Q: What does DD-r2SCANH give for trigonal ordered ZnS0.5Se0.5 (No. 156) (at a pressure of 2 GPa)?
A: The calculated smallest direct gap is 3.161 eV.

Q: What does LDA give for Cd4SnSe5 (Imm2)?
A: The calculated smallest direct gap is 1.089 eV.

Task: estimate the HISS result for rhombohedral CdAl4Sb4S (No. 160).
Answer: calculated smallest direct gap 1.649 eV and hole mass (harmonic mean over directions) 0.254 m_e

Q: What does LDA give for trigonal MgBeZnSe3 (No. 156) (shear strain of +3.6% between the [1-100] and [0001] directions)?
A: The calculated smallest direct gap is 1.893 eV.

Task: estimate the GW (G0W0@HSE06) result for cubic NaK3TiS4 (No. 215).
Answer: calculated smallest direct gap 3.997 eV

Q: What does LDA give for orthorhombic SiS2 (No. 72) (-1.5% [100] uniaxial strain)?
A: The calculated smallest direct gap is 3.126 eV.

Q: What does r²SCAN give for Sn3Pb5O12 (P1) (+1% biaxial strain in the (001) plane)?
A: The calculated smallest direct gap is 1.196 eV.

Q: What does HSE give for monoclinic Ca2MgTeO6 (No. 12)?
A: The calculated smallest direct gap is 5.231 eV.